First-principles data

Zr6Ti12O (11-20) surface (R-3m), 9.0 Å film
functional: r2SCAN
work function φ: 3.18 eV

VNi, (110) slab, about 9 Å thick ({100} on the underlying cubic axes), with Pt for the outermost Ni
functional: r2SCAN
work function φ: 4.79 eV

Mn4FePtNi4 (P4mm), (110) surface, 4.1 Å film
functional: PBEsol
work function φ: 4.66 eV

V4AuC2S (P-6m2), (11-20) surface, 4.5 Å film
functional: r2SCAN+D3(BJ)-ATM
work function φ: 4.35 eV

HfZr2NbN4 (P4/mmm), (110) surface, 4.5 Å film
functional: r2SCAN+D3(BJ)-ATM
work function φ: 2.83 eV

CoCuAl5 (11-20) surface (R3m), 5.6 Å film
functional: r2SCAN
work function φ: 4.33 eV

Pd2Au2Ag3 (110) surface (C2/m), 3.7 Å film
functional: SCAN+rVV10
remark: doubtful
work function φ: 4.80 eV

La2Pt6Zn, (0001) slab, about 12 Å thick (on the ordered crystal's own axes), with Pd for the outermost Pt
functional: vdW-DF-cx
work function φ: 4.65 eV

HfRu2Ge (110) surface (Fm-3m), 8.8 Å film
functional: BLYP
work function φ: 3.64 eV

LaIr2GeSi (100) surface (I4mm), 8.3 Å film
functional: PBEsol
work function φ: 4.17 eV

MgZrZn2, (110) slab, about 9 Å thick, with In for the outermost Mg
functional: HSE06
work function φ: 4.01 eV

FeCo4Ni8 (100) surface (C2/m), 11.7 Å film
functional: AM05
work function φ: 3.95 eV